Ti₃VRe₂O (titanium vanadium rhenium oxide) (#227) | r2SCAN | net moment: 0.0 μB/atom